Computed values

r2SCAN predicts that brownmillerite Sr2ScGaO5 has a calculated bandgap of 3.41 eV.
HSE06 predicts that Bi4Ti3O12 (space group Cc, #9) has a calculated smallest direct gap of 3.92 eV, a calculated band gap including spin-orbit coupling of 3.34 eV, a density of 7.92 g/cc and an energy above the convex hull of competing phases of 4 meV/atom. Measurements on Bi4Ti3O12 (phase not stated) find a band gap of 3.1 eV and a density of 7.85 g/cm³ (298 K, orthorhombic crystals).